Computed values

When orthorhombic ordered CaGa$_{0.5}$Al$_{0.5}$ (space group Cmcm) is calculated with WC, the density of states within about 0.2 eV of the Fermi energy is 0.671 states/eV per atom.

When ZrVW (space group Imma) is calculated with PET-OMat-S (machine-learned potential), the formation energy per atom is -0.08 eV atom⁻¹.